Computed values

Crystal, Space group, System, Theory, Result
α-NaAlO2, -, uniaxial strain ε = -0.5% along [1-100], PBEsol, "energy relative to the unstrained cell 0.223 meV/atom; uniaxial stress, positive in tension -1.524 GPa"
Ga2TeSe, R-3m, -2% biaxial strain in the (11-20) plane, PBEsol, "energy relative to the unstrained cell 6.273 meV/atom; mean in-plane stress, positive in tension -2.160 GPa"
MoNbN2, P-6m2, +1.12% shear strain between [0001] and [11-20], PET-MAD-S 1.6 (machine-learned potential), energy relative to the unstrained cell 0.575 meV/atom; shear stress 1.634 GPa
matlockite PbFCl, -, uniaxial strain ε = -3% along [001], PBEsol, "energy relative to the unstrained cell 2.357 meV/atom; uniaxial stress, positive in tension -1.289 GPa"
Nb2CAs MAX phase, -, -1.5% (0001) biaxial strain, MACE-MPA-0 (machine-learned potential), "energy relative to the unstrained cell 5.394 meV/atom; mean in-plane stress, positive in tension -3.937 GPa"
In3Ga3As5Sb, "Pm, no. 6", shear strain of +2.25% between the [001] and [010] directions, SevenNet-0 (machine-learned potential), energy relative to the unstrained cell 0.745 meV/atom; shear stress 0.383 GPa
ordered Ba0.5Sr0.5ZrO3, "Imm2, no. 44", uniaxial strain ε = -1.2% along [001], PBE, "energy relative to the unstrained cell 1.528 meV/atom; uniaxial stress, positive in tension -2.701 GPa"
GeSi2N4, "P21/m, no. 11", -1% (001) biaxial strain, GFN1-xTB (tight binding), "energy relative to the unstrained cell 2.267 meV/atom; mean in-plane stress, positive in tension -3.098 GPa"